Calculated properties

homogeneous gas-phase reaction of the Sb(N(CH3)2)3 precursor with Si2H6 (silylated product Sb(N(CH3)2)2(SiH3), byproduct SiH3N(CH3)2) | ωB97X-D3(BJ) | first reactant's reacting Sb–N bond length 2.01 Å | Mayer's bond order for the reacting antimony-nitrogen bond in the first-listed reactant 0.89 | q(Sb) (Hirshfeld, reactant 1) 0.45 e | bond length r(Si–Si) for the reacting bond of reactant 2 2.33 Å | bond order (Mayer) of the second reactant's Si-Si bond involved in the reaction 0.95 | Hirshfeld charge of the reacting Si atom in the second reactant 0.2 e
product complex of the gas-phase protolysis Sb(N(CH3)2)3 + HI → Sb(N(CH3)2)2I + HN(CH3)2, multiplicity: singlet | ωB97X-D3(BJ) | Sb-N bond length (bond that breaks during the reaction) 2.78 Å | MBO of the Sb–N bond that breaks in the reaction 0.12 | H-I bond length (bond that breaks during the reaction) 3.60 Å | MBO of the H–I bond that breaks in the reaction 0.00 | Sb-I internuclear distance for the bond formed in going from reactants to products 2.73 Å | MBO(Sb–I) for the bond formed during the reaction 0.95